Calculated properties

Q: What does GGA-PBEsol give for LiRuGa2 in Fm-3m?
A: The computed VBM–CBM gap is 0.0 eV.